First-principles data

formula  symmetry  case  theory  remark  result
hydroxylated anatase TiO<sub>2</sub>(001) with 4.7 terminal OH/nm²  -  reaction O-H* + Ti(OEt)4 → O-Ti(OEt)3* + EtOH (first ligand exchange), 1.28 nm² cell  HSE06-D3(BJ)//r²SCAN+rVV10  not checked against measurements; other bonds change too; the path is probably at a poor site  E(separated products) − E(separated reactants) -1.16 eV; desorption energy E<sub>des</sub> (gaseous product) 0.50 eV
baddeleyite (zirconium(IV) oxide)  -  Hf<sub>Zr</sub>–Ga<sub>Zr</sub>, charge 0, spin 1/2, about C1 symmetry, nucleus: Zr with 7 O at 2.03 to 2.28 Å, 2.28 Å from the atom with the most spin  HSE  a lower, rearranged state exists; the sign means little, as η is near 1  e²qQ/h (⁹¹Zr) -27.8 MHz; η<sub>EFG</sub> 0.91
rutile germanium(IV) oxide  P4<sub>2</sub>/mnm  Al<sub>Ge</sub>–Al<sub>Ge</sub>, in its lowest form at each charge  HSE  the pair may not be bound; the supercell may bias an open shell's anisotropy; not checked against measurements  (-1/-2) charge transition level above the VBM at -1.5% hydrostatic volume change 0.878 eV; (-1/-2) charge transition level above the VBM at +1.5% hydrostatic volume change 0.844 eV; defect level E(-1/-2) − E<sub>v</sub>, (001) biaxial strain of -2% 0.917 eV; defect level E(-1/-2) − E<sub>v</sub>, (001) biaxial strain of +2% 0.810 eV; CTL (-1/-2) referenced to the valence band edge at -1% strain, uniaxial loading along [100] 0.876 eV; CTL (-1/-2) referenced to the valence band edge at +1% strain, uniaxial loading along [100] 0.860 eV
monoclinic HfO2  P21/c  W on Hf's site next to a vacancy of O, charge +2, spin 1, on the O site with 3 Hf at a mean 2.08 Å, about C1 symmetry, nucleus: O with 1 W at 1.93 Å and 2 Hf at 2.12 to 2.22 Å, 1.93 Å from the atom with the most spin  r²SCAN on HSE06 geometries  in a test radical the isotropic part was over 25% off the all-electron value  isotropic hyperfine interaction with the oxygen-17 nucleus -1.14 MHz; axial component of the ¹⁷O hyperfine tensor, (A∥ − A<sub>iso</sub>)/2 -3.62 MHz
gas-phase ion-pair formation e⁻ + SiCl2(NMe2) → SiCl2⁻ + NMe2⁺ (rearranged) + e⁻  -  -  CCSD(T)//ωB97X-D3(BJ)  not checked against measurements  thermodynamic threshold (T = 0 K) 6.86 eV
monoclinic HfO<sub>2</sub>, space group P21/c, with Ca on 3.12% and W on 3.12% of cation sites  -  stress-free, one quasi-random Hf30CaWO64 cell  r²SCAN  -  mean static k value at fixed strain 18.3; smallest principal value of ε<sub>r</sub>^S (static) 14.9; intermediate principal static dielectric constant at constant strain 19.1; highest principal static k value at fixed strain 20.8
Fe_Zn at the 180° (21-30) domain wall in wurtzite ZnO  -  an IDB* with a kink every 2½ cells, whose step moves those kinks, charge +1, one defect per 89 Å² of wall  r²SCAN on r²SCAN+rVV10 geometries  not checked against measurements  DW migration barrier, defect-free, same wall area 0.486 eV
elemental rhodium (Rh)  Fm-3m  brittle cleavage along a (111) sheet of Zn solutes occupying Rh lattice sites, 4.0 Zn per nm² or 1 per 4 primitive cells of the plane, neutral cell, cut between atomic planes 2.19 Å apart, with Zn on the relaxed surface after cleaving  r²SCAN  r2SCAN probably overstates the clean faces' magnetism  Zn Bader charge 0.45 e; d<sub>min</sub>(Zn-Rh) 2.69 angstrom; Zn height above the topmost host atom 0.12 angstrom
zirconium(III) nitride (ZrN)  Fm-3m  vacancy-assisted osmium migration, on Zr's site, paired with a vacancy of Zr  r²SCAN  not checked against measurements; a structure wasn't relaxed in its final electronic state  solute–vacancy binding enthalpy at 0 K (positive when the pair is bound) 0.36 eV
a-InZnO (In:Zn = 1:3)  -  Zn atom (bonded to 4 O; 2.81 Å from the defect) at an O vacancy (charge +2; the missing O was bonded to 4 Zn; nearest metals Zn at 2.2 Å, Zn at 2.4 Å, Zn at 2.5 Å, Zn at 2.8 Å and Zn at 3.5 Å)  r²SCAN  not checked against measurements; a learned potential made the glass; without the cell's charged background, about 0.2 eV higher per unit of positive charge; with the core hole its sign may differ  ΔE<sub>B</sub>(Zn 1s, initial state) with respect to the pristine-film Zn average 0.56 eV; initial-state ΔBE(Zn 1s) vs. the same atom without the defect 0.76 eV
the reaction Si2H6* → 2 SiH3* on Si-terminated IrSi(011) (axes b < a < c) precovered with 4.4 PF3 per nm²  -  1.57 nm² cell  harmonic transition-state theory on RPBE//rev-vdW-DF2  only an estimate, as no saddle converged; further bonds break past the saddle; the reactant is unbound in this method, so this means little  log10(k<sub>1</sub>/s⁻¹), forward step, T = 200 °C -12.3; log10(k<sub>1</sub>/s⁻¹), forward step, T = 300 °C -8.3; log10(k<sub>1</sub>/s⁻¹), forward step, T = 400 °C -5.6
wurtzite ZnO  P63mc  Rh on Zn's site, charge +2, spin 1/2, about Cs symmetry, nucleus: O with 3 Zn at 2.02 to 2.03 Å and 1 Rh at 2.05 Å, 2.05 Å from the atom with the most spin  PBEsol on HSE06 geometries  -  isotropic hyperfine interaction with the oxygen-17 nucleus -1.05 MHz; axial component of the ¹⁷O hyperfine tensor, (A∥ − A<sub>iso</sub>)/2 -1.96 MHz; quadrupolar coupling constant χ of oxygen-17 -3.82 MHz; net unpaired spin inside the atomic Voronoi polyhedron 0.006 electrons
F/SiO<sub>2</sub>(0001) (α-quartz, F coverage 9.7 nm⁻²)  -  etch step (*O)2SiF2 + H(g) → (*O)SiHF2 + *O• (H• breaking the Si-O back bond, from the Si side), 1.44 nm² cell  r²SCAN+rVV10  -  bond length d_Si–H in the product for the bond formed in the reaction 1.46 angstrom
diffusion of the substitutional W–V_Ni complex along the [1-10]-axis Σ3 (112) symmetric tilt grain boundary of NiAl (CsCl type)  -  -  GGA-PBEsol  not checked against measurements; a path might leave an antisite behind; may depend on the cell's width; a lower path may exist  migration barrier along [11-1] 2.89 eV; migration barrier along the easiest direction, referenced to bulk 0.10 eV; migration barrier in the easiest direction minus the bulk's, plus the segregation energy -0.41 eV
reaction Ru(EtCp)2* → Ru(cyclo[C(CHCH3)CHCHCHCH])(EtCp)* + H* on Al-terminated RuAl(100) precovered with 6.2 CH3 per nm²  -  1.61 nm² cell  RPBE//rev-vdW-DF2  the reactant is unbound in this method, so this means little  barrier height from the adsorbed reactant to the transition state 1.68 eV
amorphous phase of In-Ga-Zn-O with 1:4:1 cation stoichiometry  -  Zn atom (bonded to 4 O at 1.91 to 2.15 Å), defect-free, quenched sample 8  r²SCAN  such values missed their lab check; a learned potential made the glass  ⁶⁷Zn quadrupole coupling C_Q (eQV_zz/h) 34.8 MHz; quadrupolar asymmetry 0.47
the gas-phase protolysis Si(CH3)2(N(CH3)2)(OCH3) + CH3OH → Si(CH3)(N(CH3)2)(OCH3)2 + CH4  -  -  ωB97M-V//ωB97X-D3(BJ)  -  Δ<sub>r</sub>H(298 K) -119.7 kJ/mol; Gibbs free energy of the products relative to the reactants at 100 °C and 1 bar -109.0 kJ/mol; Gibbs free energy of the products relative to the reactants at 200 °C and 1 bar -105.4 kJ/mol; Gibbs free energy of the products relative to the reactants at 300 °C and 1 bar -101.5 kJ/mol; Gibbs free energy of the products relative to the reactants at 400 °C and 1 bar -97.5 kJ/mol
beta-gallium sesquioxide  C2/m  Fe<sub>Ga</sub>–Ca<sub>Ga</sub>, charge +1, spin 3/2, on the Ga site with 6 O at a mean 2.00 Å and the Ga site with 6 O at a mean 2.00 Å, about C1 symmetry, nucleus: Fe with 6 O at 1.74 to 1.96 Å, part of the defect and with the most spin  HSE  transition-metal guests' couplings missed their lab check; the ground state is unsure; the orbital term is left out, and may be large  isotropic component of the ⁵⁷Fe A tensor -14.5 MHz; iron-57 axial hyperfine constant (A∥ − A<sub>iso</sub>)/2 -0.69 MHz
bcc-Mo Σ5 (001) twist grain boundary containing Ag  -  substituting for Mo, 2.01 solute atoms per nm²  LAK + Landauer transport  the same calculation in r2SCAN missed its lab check on pure metals' clean boundaries; may not be converged  added area-specific resistance vs. the undoped boundary 0.17 fΩ m²; RA product 1.36 fΩ m²; average electron reflection coefficient 61.9 %; specific Landauer conductance (per unit area) 0.4561 ×10¹⁵ S/m²
interstitial H near the interface of monoclinic ZrO2(001) on amorphous SiO2  -  0.1 Å into the amorphous SiO2 from interface 1, bonded to 1 O at charge +1, bonded to 1 Si + 1 Zr at charge -1  HSE  one site in one model; the H stays a proton, with its electrons on the stack's own atoms; a charge may be bound only by the small cell; this method missed its lab check  effective correlation energy U_eff at charge state 0 -1.51 eV
GaAl<sub>3</sub>P<sub>4</sub>  P-43m  Pt<sub>Ga</sub> defect, an ordered alloy  r²SCAN with HSE06 band edges  spin-orbit coupling matters here, and is left out; less sure for a partly filled d or f shell; a charge may not be stable  (2+/1+) charge transition level above the VBM 0.16 eV; (2+/1+) charge transition level below the CBM 2.15 eV
diamond cubic elemental silicon  Fd-3m  Zn<sub>Si</sub>–Pt<sub>Si</sub>, charge -1, spin 1/2, about Cs symmetry  PBEsol on HSE06 geometries  sensitive to the k-mesh  sum of Pt atomic spin populations 0.08 electrons; sum of Si atomic spin populations 0.91 electrons; sum of Zn atomic spin populations 0.01 electrons
Ni on the Ti site at the (131) twin boundary in C54 TiSi<sub>2</sub>  -  most stable site, one solute atom per 0.73 nm², with a the shortest axis and c the longest  r²SCAN  -  distance from the Ni solute to the nearest Si atom 2.34 angstrom; distance from the Ni solute to the nearest Ti atom 2.93 angstrom; Bader charge of the Ni solute -0.35 e; atomic volume of the Ni solute (Voronoi) 13.2 Å3
homogeneous gas-phase protolytic reaction between Ga(OH)F<sub>2</sub> and H<sub>2</sub>O producing Ga(OH)<sub>2</sub>F and HF  -  -  collision-limit rate theory on PBE0-D3(BJ)//ωB97X-D3(BJ)  the same calculation in ωB97M-V missed its lab check on rates; no saddle was found, and the real rate may be far lower  upper limit to log₁₀ k at 100 °C (high-pressure limit, k in cm³ molecule⁻¹ s⁻¹) -12.7; upper limit to log₁₀ k at 200 °C (high-pressure limit, k in cm³ molecule⁻¹ s⁻¹) -12.0; upper limit to log₁₀ k at 300 °C (high-pressure limit, k in cm³ molecule⁻¹ s⁻¹) -11.6; upper limit to log₁₀ k at 400 °C (high-pressure limit, k in cm³ molecule⁻¹ s⁻¹) -11.3